{"formula": "RuTa3", "sg": "Immm, No. 71", "xc": "r2SCAN+D3(BJ)+SOC", "calculated electronic band gap [eV]": 0.00}